{"formula": "isolated Ru⁰–Ba⁰ atom pair", "case": "lowest electronic state found, head-on collision, by centre-of-mass energy", "xc": "scalar-relativistic ωB97M-V", "remark": "not checked against measurements", "turning-point distance for a collision energy of 1 eV [Å]": 1.841, "turning-point distance for a collision energy of 3 eV [Å]": 1.768, "turning-point distance for a collision energy of 10 eV [Å]": 1.629, "turning-point distance for a collision energy of 30 eV [Å]": 1.446, "turning-point distance for a collision energy of 100 eV [Å]": 1.206, "turning-point distance for a collision energy of 300 eV [Å]": 0.974}
{"formula": "the gas-phase dissociation CH2(SiH3)2 → SiH3CHSiH3 + H", "case": "parent molecule: 1,3-disilapropane", "xc": "r2SCAN-D4//ωB97X-D3(BJ)", "remark": "not checked against measurements", "bond dissociation energy D_0 [eV]": 3.99}